compound	symmetry	system	method	remark	result
Heusler SnTiRu$_{2}$	-	B$_{\mathrm{Sn}}$ defect	HSE06	-	transition level ε(−1/0) measured from the VBM 0.00 eV; transition level ε(−1/0) measured down from the CBM 0.67 eV
Sr$_{6}$YAlB$_{6}$O$_{18}$	R$\bar{3}$	La$_{\mathrm{Sr}}$ defect	r2SCAN with HSE06 band edges	further charges may be stable	transition level ε(−1/+1) measured from the VBM 5.66 eV; transition level ε(−1/+1) measured down from the CBM 1.16 eV; transition level ε(−3/−1) measured from the VBM 6.33 eV; transition level ε(−3/−1) measured down from the CBM 0.49 eV
BiMg$_{3}$N	Pm$\bar{3}$m	O$_{\mathrm{N}}$ defect	r2SCAN with HSE06 band edges	-	transition level ε(0/+1) measured from the VBM 1.26 eV; transition level ε(0/+1) measured down from the CBM 0.00 eV
CdZnO2	Pna21	Cd on Zn's site	DD-RSH-CAM	further charges may be stable	transition level ε(0/+2) measured from the VBM 0.06 eV; transition level ε(0/+2) measured down from the CBM 2.40 eV
anti-bixbyite trimagnesium dinitride	-	H$_{\mathrm{i}}$ defect	r2SCAN with HSE06 band edges	-	transition level ε(−1/+1) measured from the VBM 2.53 eV; transition level ε(−1/+1) measured down from the CBM 0.22 eV
CaSnB$_{2}$O$_{6}$	R$\bar{3}$	Li$_{\mathrm{Ca}}$ defect	r2SCAN with HSE06 band edges	further charges may be stable	transition level ε(−1/0) measured from the VBM 1.54 eV; transition level ε(−1/0) measured down from the CBM 4.34 eV
magnesia	-	Li$_{\mathrm{Mg}}$-Na$_{\mathrm{Mg}}$ pair	r²SCAN	-	transition level ε(−1/0) measured from the VBM 0.19 eV; transition level ε(−2/−1) measured from the VBM 0.60 eV
InZnPS	R3m	S$_{\mathrm{P}}$ defect	r2SCAN with HSE06 band edges	-	transition level ε(0/+1) measured from the VBM 1.68 eV; transition level ε(0/+1) measured down from the CBM 0.02 eV